Simulation summary

| Formula | Case | Functional | Result |
|---|---|---|---|
| gaseous Zr(MeCp)Me(OMe) | name: methoxo(methyl)(methylcyclopentadienyl)zirconium | ωB97M-V without VV10//ωB97X-D3(BJ) | dipole moment 1.54 D |
| isolated neutral As–Ir atom pair | lowest state identified, negative values mean the iridium end is negative | scalar-relativistic r2SCAN | dipole moment (0.35 Å apart) -0.68 D; dipole moment (0.4 Å apart) 0.71 D; dipole moment (0.45 Å apart) -2.32 D; dipole moment (0.5 Å apart) -4.50 D; dipole moment (0.6 Å apart) -3.74 D; dipole moment (0.7 Å apart) -3.04 D |
| gaseous ZrCl3(SMe) | name: trichloro(methanethiolato)zirconium | ωB97M-V without VV10//ωB97X-D3(BJ) | dipole moment 2.19 D |
| isolated neutral Cl–Ge atom pair | lowest state identified, negative values mean the germanium end is negative | scalar-relativistic r2SCAN | dipole moment (1.1 Å apart) -2.71 D; dipole moment (1.2 Å apart) -2.82 D; dipole moment (1.3 Å apart) -2.76 D; dipole moment (1.4 Å apart) -2.55 D; dipole moment (1.5 Å apart) -2.22 D; dipole moment (1.6 Å apart) -1.79 D |
| gaseous WH(O)F3 | - | ωB97X-D3(BJ) | dipole moment 0.60 D |
| gaseous AlCl2(NCO) | - | PBE0-D3(BJ) | dipole moment 0.81 D; HOMO energy -9.08 eV; calculated HOMO-LUMO gap 7.75 eV; zero-point energy 45.2 kJ/mol; standard entropy at 298 K 360 J/(mol K); harmonic wavenumber of the strongest infrared band 2406 cm-1 |
| gaseous Hf(CH2tBu)Cl3 | - | PBE0-D3(BJ) | dipole moment 1.81 D; HOMO energy -7.88 eV; calculated HOMO-LUMO gap 6.20 eV; zero-point energy 397.0 kJ/mol; standard entropy at 298 K 499 J/(mol K); harmonic wavenumber of the strongest infrared band 3119 cm-1 |
| isolated neutral S–Pb atom pair | lowest state identified, negative values mean the lead end is negative | scalar-relativistic r2SCAN | dipole moment (2.2 Å apart) 3.50 D |
| isolated neutral Se–W atom pair | lowest state identified, negative values mean the tungsten end is negative | scalar-relativistic r2SCAN | dipole moment (0.35 Å apart) 1.96 D; dipole moment (0.4 Å apart) 0.78 D; dipole moment (0.45 Å apart) 1.90 D; dipole moment (0.5 Å apart) -2.74 D; dipole moment (0.6 Å apart) -3.56 D; dipole moment (0.7 Å apart) -3.28 D |
| isolated neutral Cu–Rh atom pair | lowest state identified, negative values mean the rhodium end is negative | scalar-relativistic r2SCAN | dipole moment (0.7 Å apart) 4.11 D; dipole moment (0.8 Å apart) 4.15 D; dipole moment (0.9 Å apart) 3.96 D; dipole moment (1 Å apart) 3.60 D; dipole moment (1.1 Å apart) 3.14 D; dipole moment (1.2 Å apart) 2.70 D |
| gaseous WCl2(OH) | name: dichloro(hydroxo)tungsten | ωB97M-V without VV10//ωB97X-D3(BJ) | dipole moment 2.05 D |
| isolated neutral Sn–La atom pair | lowest state identified, negative values mean the lanthanum end is negative | scalar-relativistic r2SCAN | dipole moment (2.4 Å apart) 5.29 D; dipole moment (2.6 Å apart) 6.04 D |
| gaseous WH5 | - | PBE0-D3(BJ) | dipole moment 1.26 D; HOMO energy -6.58 eV; calculated HOMO-LUMO gap 4.07 eV; zero-point energy 92.6 kJ/mol; standard entropy at 298 K 267 J/(mol K); harmonic wavenumber of the strongest infrared band 1966 cm-1 |
| gaseous AuCl(C2Me2) | C2Me2: 2-butyne | PBE0-D3(BJ) | dipole moment 6.92 D; HOMO energy -6.94 eV; calculated HOMO-LUMO gap 5.88 eV; zero-point energy 228.7 kJ/mol; standard entropy at 298 K 393 J/(mol K); harmonic wavenumber of the strongest infrared band 1048 cm-1 |
| gaseous V(vinyl)4 | - | PBE0-D3(BJ) | dipole moment 0.02 D; HOMO energy -6.53 eV; calculated HOMO-LUMO gap 3.80 eV; zero-point energy 430.4 kJ/mol; standard entropy at 298 K 490 J/(mol K); harmonic wavenumber of the strongest infrared band 570 cm-1 |
| gaseous Cu(hfac)(NH3) | hfac: hexafluoroacetylacetonato | PBE0-D3(BJ) | dipole moment 7.19 D; HOMO energy -6.10 eV; calculated HOMO-LUMO gap 4.14 eV; zero-point energy 277.9 kJ/mol; standard entropy at 298 K 539 J/(mol K); harmonic wavenumber of the strongest infrared band 1185 cm-1 |